Simulation summary

## Hf2ZrSe2Te4 (space group P3m1), +1.6% uniaxial strain along [11-20]
rVV10 results
lowest optical-branch frequency at the BZ center (negative for an imaginary mode): 17.10 cm⁻¹

## CsRb2PF6 (space group R3)
CAM-B3LYP results
lowest optical-branch frequency at the BZ center (negative for an imaginary mode): 49.41 cm⁻¹

## Hf3ZrSe8 (space group P-3m1), pressurized to 1 GPa
rVV10 results
lowest optical-branch frequency at the BZ center (negative for an imaginary mode): 17.54 cm⁻¹

## PbZnSSe (space group P3m1)
PBEsol results
lowest optical-branch frequency at the BZ center (negative for an imaginary mode): 47.08 cm⁻¹

## B2Al4P5As (space group P3m1), ε_biax = +0.75% in the (0001) plane
PBEsol results
lowest optical-branch frequency at the BZ center (negative for an imaginary mode): 56.21 cm⁻¹

## NaBeAs (space group P-6m2)
r2SCAN results
lowest optical-branch frequency at the BZ center (negative for an imaginary mode): 127.4 cm⁻¹

## LuAP (space group R-3c), same cell size and shape as LaAlO3
PBEsol results
lowest optical-branch frequency at the BZ center (negative for an imaginary mode): -134.1 cm⁻¹
one-third of the trace of the high-frequency dielectric tensor: 4.283
direction-averaged n(0): 2.070
birefringence (n_e − n_o): -0.034
experiment: unstrained LuAlO3 (Pnma): refractive index = 1.94 (single crystal, at 365 nm, Ce-activated)

## Ga2Se2Te (space group I41md), ε_biax = -1.5% in the (110) plane
r2SCAN results
lowest optical-branch frequency at the BZ center (negative for an imaginary mode): 45.71 cm⁻¹